Calculated properties

formula	space group	functional	remark	structural energy difference relative to the P4/nmm form [meV/atom]
LaSF	#187	RPA@r2SCAN	-	73.96
TiVGe	#189	WC	doubtful: it includes the strain energy of another functional's geometry	105.0
WAl	#141	PET-OMAD-S (machine-learned potential)	-	103.8